DFT results

formula, case, functional, remark, Fermi level above the 4H-SiC VBM at which charge states +1 and 0 have equal formation energy [eV]
B on C's site near the interface of SiO2 on the polar faces of 4H-SiC, "1.3 Å into the 4H-SiC from interface 1, the Si face, (0001), of 4H-SiC against SiO2", TASK, one site in one model; one charge is only metastable; includes a wider rearrangement of the stack; the same calculation in HSE06 missed its lab check, -1.73